Calculated properties

The (110) surface of NaNbS6 (space group Cc) was studied in r2SCAN+rVV10, where its surface energy σ equals 0.25 J m-2.
Within r2SCAN, Ba₃N₂ (barium nitride) (space group R3̄c, no. 167) is found to have a calculated bandgap of 0.36 eV.
Within r2SCAN, Ca4PtO6 (space group R-3c) is found to have a heat of formation of -2.58 eV per atom.
Within PBEsol+DMFT at 600 K, CoV₃O₈ (space group Iba2, no. 45) is found to have a magnetic-ion character at the poorer band edge in DMFT, set to 0 if gapless or if a wide band determines the gap of 27 %.
Within the RPA on a second structure type (on r2SCAN's orbitals), NaScSe₂ (space group R3̄m, no. 166) is found to have a RPA relative energy of the chalcopyrite phase of 261 meV atom⁻¹ and an absolute RPA energy difference relative to the chalcopyrite structure of 261 meV atom⁻¹.
Within r2SCAN, In2AsP (space group P-4m2) is found to have a magnetic moment of 0.00 μB/atom.
Within r2SCAN, the (110) face of La₃AlS₆ (space group Cmc2₁, no. 36) is found to have an ionization potential (IP) of 5.14 eV.
BaZrTe₃ (space group Pnma, no. 62) was studied in HSE06, where its calculated min. direct gap equals 0.34 eV.
Sr₄Ru₂O₉ (space group P321, no. 150) was studied in r2SCAN, where its heat of formation equals -2.32 eV per atom.
The (011) face of U₃O₈(OH)₂ (space group P1̄, no. 2) was studied in r2SCAN, where its surface energy σ equals 0.37 J m-2.
Within r2SCAN, In₂BiAs (space group I4̄2d, no. 122) is found to have a G of 22 GPa and a modulus of elasticity of 57 GPa.
Within r2SCAN, skutterudite CeRu₄P₁₂ is found to have a heat of formation of -0.77 eV per atom.